First-principles data

orthorhombic TiSiO₄ in Cmmm, #65; PBEsol (remark: doubtful); static dielectric constant 126.5 [experimental value: Ti0.5Si0.5O2 (alloy): static permittivity 23 (sol-gel film calcined at 600 C, 0.5 kHz to 13 MHz, approximate)]
Pb3GeO in Pm-3m; r2SCAN (remark: doubtful); density of states within about 0.2 eV of the Fermi energy 0.211 states/eV per atom
trigonal Pd₂NiSi₂ in P3m1, #156; MACE-MPA-0 (machine-learned potential); volume per atom 15.5 Å3/atom
tetragonal ordered Ta₀.₅Nb₀.₅Mo₄ in P4/m, #83, under biaxial strain of +1% in the (100) plane; vdW-DF-C09; density of states within about 0.2 eV of the Fermi energy 0.519 states/eV per atom
ZrNiSi3 in Cmmm; LDA (remark: doubtful: it includes the strain energy of another functional's geometry); formation enthalpy -0.67 eV per atom
Cd5MgS3Se3 in P3m1; HSE06@PBE; calculated electronic band gap 1.73 eV
monoclinic ordered Cs₀.₅Na₀.₅O in C2/c, #15; LDA; hole effective mass mh* harmonically averaged over directions 2.747 m_0
tetragonal AuIn₂AsS₂ in I-4m2, #119; r2SCAN; volume per atom 25.6 Å3/atom
B19 MoRh in Pmma, #51, [100] axis strained uniaxially by +1.2%; r2SCAN; density of states within about 0.2 eV of the Fermi energy 0.762 states/eV per atom; ⟨vF⟩ 5.333 10⁵ m/s; energy difference ΔE with respect to the unstrained lattice 2.966 meV/atom; uniaxial stress (tension positive) 5.239 GPa
gamma-PbGe₄O₉, [100] axis strained uniaxially by +3.6%; OFR2 (remark: doubtful); hole effective mass mh* harmonically averaged over directions 2.787 m_0
Co3Si in Cmcm; SOGGA11; formation enthalpy -0.26 eV per atom
trigonal In₃Ga₃Sb₂As₄ in P3m1, #156; vdW-DF2; formation enthalpy -0.16 eV per atom